Simulation summary

Crystal; System; Theory; Remark; Substitution energy (against bulk Pd and bulk Ta) [eV]
Pd substituted at the Ta position in non-crystalline Ru50Ta50; mean over sites; RPBE on r²SCAN geometries; "not checked against measurements; a learned potential made the glass; only 2 sites gave a value"; 0.19